Crystal & Symmetry & Case & Method & Remark & Lowest optical phonon at the zone centre (negative if imaginary) [cm⁻¹] \\
\hline
rock-salt LiCl & Fm-3m & +1% uniaxial strain along [111] & r2SCAN meta-GGA & doubtful & 191.4 \\
wurtzite cadmium(II) oxide & - & - & SevenNet-0 (machine-learned potential) & - & 52.43 \\